Simulation summary

Within transition-state theory on r²SCAN+rVV10, a single Fe adatom on the diamond(111)–H surface at full termination, one H per top C site (remark: this method missed its lab check on barriers; the search for paths was incomplete; the prefactor is assumed, and may be tenfold off; only a scale, as the barrier is under 3 kT) is found to have a rate per path of hopping in the easiest direction (25 °C) of 4.9e+12 s⁻¹, a rate per path of hopping in the easiest direction (100 °C) of 6.5e+12 s⁻¹, a rate per path of hopping in the easiest direction (250 °C) of 9.5e+12 s⁻¹ and a rate per path of hopping in the easiest direction (400 °C) of 1.3e+13 s⁻¹.
the gas-phase ligand exchange InF3 + Ga(CH3)3 → In(CH3)F2 + Ga(CH3)2F was studied in r²SCAN-D4//ωB97X-D3(BJ) (remark: not checked against measurements), where its reaction enthalpy at 298 K equals -98.5 kJ/mol.
the reaction Ru(EtCp)2* → Ru(cyclo[C(CH2CH3)CCHCHCH])(EtCp)* + H* on Ru(10-15) precovered with 5.9 NH per nm² (simulation cell of 1.69 nm² in the surface plane) was studied in RPBE//rev-vdW-DF2 (remark: the layer rearranges into a higher form than its reference, and a lower one may exist; the search may have missed a lower arrangement of the layer; the barrier may be too low, as DFT didn't follow the whole path), where its energy of the transition state relative to the gas-phase reactant equals 2.14 eV and its energy of the transition state less that on the clean surface, both relative to the gas equals 1.83 eV.
zb-AlN:Sr,Hf with Sr on 12.5% and Hf on 12.5% of cation sites (stress-free, Al₃₆Sr₆Hf₆N₄₈ SQS supercell, one configuration) was studied in LDA (remark: not checked against measurements), where its lattice constant a equals 4.542 Å.
Within HSE06 on r²SCAN geometries, an O atom (bonded to 1 In and 2 Ga at 1.84 to 2.11 Å) in amorphous indium gallium zinc oxide with an atomic ratio of In:Ga:Zn = 1:4:1 (quenched sample no. 4, free of defects) (remark: such values missed their lab check; a learned potential made the glass) is found to have a quadrupole coupling C_Q of ¹⁷O of 6.42 MHz.
Si₂H₆* → 2 SiH₃* at Si-terminated C54-TiSi₂(111) covered beforehand by 10.3 CH₃ per square nanometre (simulation cell of 1.36 nm² in the surface plane) was studied in harmonic transition-state theory on optB88-vdW//rev-vdW-DF2 (remark: the same calculation in rev-vdW-DF2 missed its lab check on clean surfaces' barriers; the surface itself rearranges; the layer rearranges into a lower form than its reference; an adsorbed state may be short-lived; the layer has a lower arrangement that the search missed; the barrier may be too high, as the path starts above the reactants' lowest state; the program warned about an electronic state; counts from the reactant's rearranged layer; the top may be too high, as its layer is in a higher form than the reactant's; may include a further rebuilding of the surface; the barrier may be too low, as DFT didn't follow the whole path), where its log10 of the forward rate constant in s⁻¹ (200 °C) equals -21.1, its log10 of the forward rate constant in s⁻¹ (300 °C) equals -14.7 and its log10 of the forward rate constant in s⁻¹ (400 °C) equals -10.1.
gaseous SiF3(OSiH3) (name: trifluoro(siloxy)silane) was studied in G0W0@ωB97X-D3(BJ)//ωB97X-D3(BJ) (remark: not checked against measurements), where its binding energy of occupied level 10 (counted from the highest, with levels of like energy grouped) equals 21.1 eV, its binding energy of occupied level 11 (counted from the highest, with levels of like energy grouped) equals 32.2 eV, its binding energy of occupied level 12 (counted from the highest, with levels of like energy grouped) equals 38.0 eV and its binding energy of occupied level 13 (counted from the highest, with levels of like energy grouped) equals 38.8 eV.
Within rev-vdW-DF2, the band of the bend of NH bonded to two Si (2 modes per cell) at the reacting site before the step N-H* + Hf(NMe2)4 → N-Hf(NMe2)3* + HNMe2 on β-phase Si₃N₄ (101̄0) surface with areal densities of 4.5 NH₂/nm² and 4.5 NH/nm² (lateral cell size 1.3 nm²) (remark: not checked against measurements) is found to have an infrared intensity (per cell, field normal to the surface) of 0.7 km/mol.
An Au substitutional on Zr in ferroelectric orthorhombic zirconia was studied in DD-RSH-CAM, where its emission width at 300 K (electron capture at charge -1) equals 0.81 eV.
A Si–Si defect pair (Si_Ge–Si_Ge) in alpha-quartz germanium dioxide (P3₁21) (charge 0, C1 symmetry, local vibrational mode: the 12th highest of 16, in a phonon gap) was studied in r²SCAN, where its share of the mode's kinetic energy (on an O 1.63 Å from the defect's Si, the lower in share of 2 such) equals 0.03 and its share of the mode's kinetic energy (on a nearby Ge) equals 0.02.
Within r²SCAN+rVV10//rev-vdW-DF2, CCHCHCHCHC* → CCHCHCCHC* + H* on Al/Ru-terminated RuAl(110) (remark: not checked against measurements; the slab's lower magnetic state isn't used) is found to have a reaction energy (each species adsorbed separately) of 0.05 eV.
An O atom (bonded to 2 In and 2 Ga; 2.31 Å from the defect) at an O vacancy holding one H (charge -1; as H on metal; the missing O was bonded to 1 In and 2 Ga; nearest metals Ga at 1.7 Å, Ga at 1.9 Å, In at 1.9 Å, In at 3.2 Å and In at 3.3 Å) in non-crystalline In-Ga oxide of metal composition In:Ga = 2:1 was studied in r²SCAN (remark: not checked against measurements; a learned potential made the glass; it may ionize in a larger cell; metals trap two of the electrons, and in HSE06 such forms are almost never as stable as charge +1; without the cell's charged background, about 0.2 eV higher per unit of positive charge; with the core hole its sign may differ), where its initial-state O 1s binding-energy shift (relative to its element's mean in the defect-free film) equals 0.53 eV and its initial-state O 1s binding-energy shift (relative to the same atom without the defect) equals 0.10 eV.